DFT results

Crystal; System; Functional; Remark; Result
gas-phase reaction MoOF4 + cyclo[CH2SiH2CH2SiH2] → MoO(CH2SiH2CH2SiH2F)F3; "second reactant: a molecular model of a carbosilane ring of two Si; surface modeled: a low-k organosilicate"; ωB97X-D3(BJ); the new group bends back onto the metal, which a surface may not allow; "Mo-F distance (broken bond, in the product) 2.61 Å; Mo-F Mayer bond order (broken bond, in the product) 0.13; Si-F Mayer bond order (new bond in the product) 0.93"
pre-reaction complex of the gas-phase protolysis MoF5 + (CH3)2NNH2 → Mo(CH3N(CH3)NH)F4 + HF; multiplicity: doublet; ωB97X-D3(BJ); -; "Mo-F distance (bond that the reaction breaks) 1.84 Å; Mo-F Mayer bond order (bond that the reaction breaks) 0.89; H-N distance (bond that the reaction breaks) 1.02 Å; H-N Mayer bond order (bond that the reaction breaks) 0.98; Mo-N distance (bond that the reaction forms) 2.27 Å; Mo-N Mayer bond order (bond that the reaction forms) 0.51"